Simulation summary

crystal & system & method & remark & 0 K thermochemical threshold energy [eV] \\
\hline
gas-phase dissociative ionization e⁻ + SeH(OiPr) → Se(OiPr)⁺ + H + 2 e⁻ & - & CCSD(T)//ωB97X-D3(BJ) & not checked against measurements & 11.36 \\
gas-phase DI channel e⁻ + AlCl(NH2)2 → 2e⁻ + Al(NH2)2⁺ + Cl & - & B2GP-PLYP-D3(BJ)//ωB97X-D3(BJ) & not checked against measurements & 11.80 \\
Cl⁺ fragment ion production via e⁻ + In(SiCl3)Cl2 → In(SiCl3)Cl + Cl⁺ + 2e⁻ in the gas phase & - & ωB97M-V//ωB97X-D3(BJ) & not checked against measurements & 16.82 \\
gas-phase DI channel e⁻ + HfH2 → 2e⁻ + HfH⁺ + H & - & CCSD(T)//ωB97X-D3(BJ) & not checked against measurements & 9.69 \\
gas-phase dissociative electron attachment e⁻ + Mg(tBu)Cl → MgCl + tBu⁻ & - & ωB97M-V//ωB97X-D3(BJ) & not checked against measurements & 2.24 \\
gas-phase negative ion formation via e⁻ + TiFCl3 → TiFCl2⁻ + Cl & - & PBE0-D3(BJ)//ωB97X-D3(BJ) & not checked against measurements & 2.08 \\
the gas-phase dissociative ionization e⁻ + TiCpF2 → TiF2 + Cp⁺ + 2 e⁻ & - & PBE0-D3(BJ)//ωB97X-D3(BJ) & not checked against measurements & 12.33 \\
gas-phase ion-pair formation e⁻ + InMe3(NMe3) → InMe2(NMe3)⁺ + CH3⁻ + e⁻ & - & r2SCAN-D4//ωB97X-D3(BJ) & not checked against measurements & 7.68 \\
the gas-phase ion-pair formation e⁻ + SiH(NEt2) → SiH⁻ + NEt2⁺ (rearranged) + e⁻ & - & PBE0-D3(BJ)//ωB97X-D3(BJ) & not checked against measurements & 7.71 \\
gas-phase dissociative ionization e⁻ + SiH(OMe)3 → Si(OMe)3⁺ + H + 2 e⁻ & - & PBE0-D3(BJ)//ωB97X-D3(BJ) & not checked against measurements & 10.08 \\
gas-phase DI channel e⁻ + CBrI3 → 2e⁻ + CI3⁺ + Br & - & ωB97M-V//ωB97X-D3(BJ) & - & 9.67 \\
gas-phase dissociative ionization e⁻ + GaCl(NEt2) → Ga(NEt2)⁺ + Cl + 2 e⁻ & - & B2GP-PLYP-D3(BJ)//ωB97X-D3(BJ) & not checked against measurements & 9.73 \\
gas-phase negative ion formation via e⁻ + CFBr2I → CBr2I⁻ + F & - & ωB97M-V//ωB97X-D3(BJ) & not checked against measurements & 2.11 \\
gas-phase dissociative electron attachment e⁻ + Ge(dmamp)2 → Ge(dmamp)⁻ (rearranged) + dmamp & dmamp: 1-dimethylamino-2-methyl-2-propoxo & r2SCAN-D4//ωB97X-D3(BJ) & not checked against measurements & 3.48 \\
dissociative attachment (e + Ga(OH) → OH⁻ + Ga, gas phase) & - & B2GP-PLYP-D3(BJ)//ωB97X-D3(BJ) & not checked against measurements & 2.96 \\
gas-phase dissociative ionization e⁻ + AlMe(NCO) → Al(NCO)⁺ + CH3 + 2 e⁻ & - & CCSD(T)//ωB97X-D3(BJ) & not checked against measurements & 10.61 \\